{"compound": "monoclinic K2Ni(SO4)2·6H2O", "space_group": "P2_1/c", "method": "r2SCAN+U", "electrons per atom (filled shells, S 3p)": 1.2, "band centre from the valence band top (filled shells, S 3p) [eV]": -5.87, "electrons per atom (filled shells, O 2p)": 5.0, "band centre from the valence band top (filled shells, O 2p) [eV]": -3.27}
{"compound": "trigonal InSiSe3", "space_group": "P-31m", "method": "r2SCAN+rVV10", "electrons per atom (filled shells, In 5s)": 1.0, "band centre from the valence band top (filled shells, In 5s) [eV]": -5.48, "electrons per atom (filled shells, In 5p)": 1.6, "electrons per atom (filled shells, Si 3p)": 2.4, "electrons per atom (filled shells, Se 4p)": 4.4, "band centre from the valence band top (filled shells, Se 4p) [eV]": -2.33}
{"compound": "BaCuZnP2", "space_group": "C2/m", "method": "r2SCAN meta-GGA", "electrons per atom (filled shells, Ba 5p)": 6.0, "band centre from the Fermi level (filled shells, Ba 5p) [eV]": -13.39, "electrons per atom (filled shells, Cu 3d)": 9.7, "band centre from the Fermi level (filled shells, Cu 3d) [eV]": -3.06, "electrons per atom (filled shells, Zn 3d)": 10, "band centre from the Fermi level (filled shells, Zn 3d) [eV]": -7.19}
{"compound": "Cs3BiF6", "space_group": "P21/c", "method": "r2SCAN meta-GGA", "electrons per atom (filled shells, Cs 5p)": 5.9, "band centre from the valence band top (filled shells, Cs 5p) [eV]": -6.33, "electrons per atom (filled shells, Bi 6s)": 1.9, "band centre from the valence band top (filled shells, Bi 6s) [eV]": -7.15, "electrons per atom (filled shells, Bi 6p)": 1.0, "band centre from the valence band top (filled shells, Bi 6p) [eV]": -3.70}
{"compound": "orthorhombic Cd2Rb3Br3Cl4", "space_group": "Immm", "method": "r2SCAN+rVV10", "electrons per atom (filled shells, Rb 4p)": 6.0, "band centre from the valence band top (filled shells, Rb 4p) [eV]": -9.17, "electrons per atom (filled shells, Cd 4d)": 10, "band centre from the valence band top (filled shells, Cd 4d) [eV]": -7.02, "electrons per atom (filled shells, Br 4p)": 5.7, "band centre from the valence band top (filled shells, Br 4p) [eV]": -1.17}
{"compound": "rhombohedral ZnAu4Mg2La", "space_group": "R-3m", "method": "r2SCAN meta-GGA", "electrons per atom (filled shells, Zn 3d)": 10, "band centre from the Fermi level (filled shells, Zn 3d) [eV]": -7.75}
{"compound": "orthorhombic NiYSi3", "space_group": "Cmmm", "method": "r2SCAN meta-GGA", "electrons per atom (filled shells, Y 4d)": 2.3, "band centre from the Fermi level (filled shells, Y 4d) [eV]": -2.95, "electrons per atom (filled shells, Ni 3d)": 8.9, "band centre from the Fermi level (filled shells, Ni 3d) [eV]": -2.87, "electrons per atom (filled shells, Si 3p)": 2.9, "band centre from the Fermi level (filled shells, Si 3p) [eV]": -3.86}
{"compound": "Ta7B4C4", "space_group": "Immm", "method": "r2SCAN meta-GGA", "electrons per atom (filled shells, Ta 5d)": 3.8, "band centre from the Fermi level (filled shells, Ta 5d) [eV]": -4.50, "electrons per atom (filled shells, B 2p)": 2.5, "electrons per atom (filled shells, C 2p)": 3.4, "band centre from the Fermi level (filled shells, C 2p) [eV]": -5.04}
{"compound": "spiroffite (Mn2Te3O8)", "method": "r2SCAN+U", "electrons per atom (filled shells, O 2p)": 5.1, "band centre from the valence band top (filled shells, O 2p) [eV]": -3.73}
{"compound": "FeZrF6", "space_group": "P-1", "method": "r2SCAN+U", "electrons per atom (filled shells, Fe 3d)": 6.1, "band centre from the valence band top (filled shells, Fe 3d) [eV]": -3.31, "electrons per atom (filled shells, Zr 4d)": 1.5, "band centre from the valence band top (filled shells, Zr 4d) [eV]": -6.37, "electrons per atom (filled shells, F 2p)": 5.6, "band centre from the valence band top (filled shells, F 2p) [eV]": -5.41}
{"compound": "monoclinic IrLaO4", "space_group": "P2_1/c", "method": "r2SCAN meta-GGA", "electrons per atom (filled shells, La 5d)": 1.1, "band centre from the Fermi level (filled shells, La 5d) [eV]": -3.87, "electrons per atom (filled shells, La 4f)": 0.2, "band centre from the Fermi level (filled shells, La 4f) [eV]": -2.76, "electrons per atom (filled shells, Ir 5d)": 6.4, "band centre from the Fermi level (filled shells, Ir 5d) [eV]": -4.39}
{"compound": "tetragonal In3La5", "space_group": "I4/mcm", "method": "r2SCAN meta-GGA", "electrons per atom (filled shells, La 5d)": 2.1, "band centre from the Fermi level (filled shells, La 5d) [eV]": -1.25, "electrons per atom (filled shells, La 4f)": 0.1, "band centre from the Fermi level (filled shells, La 4f) [eV]": -0.76, "electrons per atom (filled shells, In 5s)": 1.2, "band centre from the Fermi level (filled shells, In 5s) [eV]": -5.19}
{"compound": "monoclinic Ir2Rh3", "space_group": "P2_1/m", "method": "r2SCAN meta-GGA", "electrons per atom (filled shells, Rh 4d)": 8.1, "band centre from the Fermi level (filled shells, Rh 4d) [eV]": -3.25, "electrons per atom (filled shells, Ir 5d)": 7.8, "band centre from the Fermi level (filled shells, Ir 5d) [eV]": -3.80}
{"compound": "monoclinic ErH3S3O12", "space_group": "P2_1/c", "method": "r2SCAN meta-GGA", "electrons per atom (filled shells, O 2p)": 4.9, "band centre from the valence band top (filled shells, O 2p) [eV]": -2.94}
{"compound": "orthorhombic Na3EuC3O9", "space_group": "Ama2", "method": "r2SCAN meta-GGA", "electrons per atom (filled shells, O 2p)": 4.8, "band centre from the valence band top (filled shells, O 2p) [eV]": -3.23}
{"compound": "monoclinic Ga3LaCaOS6", "space_group": "P2_1", "method": "r2SCAN meta-GGA", "electrons per atom (filled shells, Ga 4p)": 1.4, "band centre from the valence band top (filled shells, Ga 4p) [eV]": -4.67, "electrons per atom (filled shells, O 2p)": 4.9, "band centre from the valence band top (filled shells, O 2p) [eV]": -3.22, "electrons per atom (filled shells, S 3p)": 4.7, "band centre from the valence band top (filled shells, S 3p) [eV]": -1.72}
{"compound": "triclinic CrTi3Sb2P6O24", "space_group": "P1", "method": "r2SCAN+U", "electrons per atom (filled shells, Sb 5p)": 1.8, "band centre from the valence band top (filled shells, Sb 5p) [eV]": -3.41, "electrons per atom (filled shells, P 3p)": 1.0, "band centre from the valence band top (filled shells, P 3p) [eV]": -7.84, "electrons per atom (filled shells, O 2p)": 5.0, "band centre from the valence band top (filled shells, O 2p) [eV]": -5.64}
{"compound": "tetragonal Ga4CuTi5", "space_group": "P4/mmm", "method": "r2SCAN meta-GGA", "electrons per atom (filled shells, Ga 4p)": 2.4, "band centre from the Fermi level (filled shells, Ga 4p) [eV]": -3.29}
{"compound": "monoclinic Mn2AgKBr6", "space_group": "C2/c", "method": "r2SCAN+U+rVV10", "electrons per atom (filled shells, Br 4p)": 5.6, "band centre from the valence band top (filled shells, Br 4p) [eV]": -2.04}
{"compound": "trigonal Al3HoCl12", "space_group": "P3_112", "method": "r2SCAN+rVV10", "electrons per atom (filled shells, Ho 5d)": 1.6, "electrons per atom (filled shells, Al 3p)": 1.4, "electrons per atom (filled shells, Cl 3p)": 5.4, "band centre from the valence band top (filled shells, Cl 3p) [eV]": -1.83}
{"compound": "tetragonal SnTaTi", "space_group": "I4/mmm", "method": "r2SCAN meta-GGA", "electrons per atom (filled shells, Ti 3d)": 2.9, "band centre from the Fermi level (filled shells, Ti 3d) [eV]": -1.38, "electrons per atom (filled shells, Ta 5d)": 4.1, "band centre from the Fermi level (filled shells, Ta 5d) [eV]": -1.95, "electrons per atom (filled shells, Sn 5s)": 1.4, "band centre from the Fermi level (filled shells, Sn 5s) [eV]": -8.01}
{"compound": "triclinic C11H13N3O8", "space_group": "P-1", "method": "r2SCAN+rVV10", "electrons per atom (filled shells, C 2p)": 2.4, "band centre from the valence band top (filled shells, C 2p) [eV]": -5.38, "electrons per atom (filled shells, H 1s)": 0.6, "band centre from the valence band top (filled shells, H 1s) [eV]": -6.16, "electrons per atom (filled shells, O 2p)": 4.7, "band centre from the valence band top (filled shells, O 2p) [eV]": -3.70}
{"compound": "monoclinic TiZr4Te8", "space_group": "C2/m", "method": "r2SCAN+rVV10", "electrons per atom (filled shells, Te 5p)": 4.4, "band centre from the Fermi level (filled shells, Te 5p) [eV]": -3.28}
{"compound": "monoclinic FeLaGeSi", "space_group": "P2_1/m", "method": "r2SCAN meta-GGA", "electrons per atom (filled shells, Ge 4s)": 1.4, "band centre from the Fermi level (filled shells, Ge 4s) [eV]": -8.61, "electrons per atom (filled shells, Ge 4p)": 2.8, "band centre from the Fermi level (filled shells, Ge 4p) [eV]": -2.75, "electrons per atom (filled shells, Si 3p)": 2.9, "band centre from the Fermi level (filled shells, Si 3p) [eV]": -3.50}